r2SCAN+rVV10 gives AgMgInSe3 (C2221, orthorhombic) a D_calc of 4.96 g cm⁻³, an energy relative to competing phases of 13 meV per atom and a cohesive energy of 3.43 eV atom⁻¹.

When Mg2Si (Fm-3m) is measured, the density is 1.94 g/cm³ (300 K). DFT (r2SCAN) gives β-Mg2Si a D_calc of 2.00 g cm⁻³, an energy relative to competing phases of -85 meV per atom and a cohesive energy of 2.90 eV atom⁻¹.